Simulation summary

Formula, Symmetry, Theory, Result
InRh2Mg8, C2/m, DFT (r2SCAN), elastic stiffness constant C44 21.0 GPa; elastic stiffness constant C55 18.6 GPa; elastic stiffness constant C66 3.8 GPa; elastic stiffness constant C15 -13.1 GPa; elastic stiffness constant C25 18.5 GPa; elastic stiffness constant C35 6.3 GPa
RhNi2MgB, P4/mmm, DFT (r2SCAN), elastic stiffness constant C11 346 GPa; elastic stiffness constant C12 78.5 GPa; elastic stiffness constant C13 83.2 GPa; elastic stiffness constant C33 412 GPa; elastic stiffness constant C44 68.3 GPa; elastic stiffness constant C66 58.7 GPa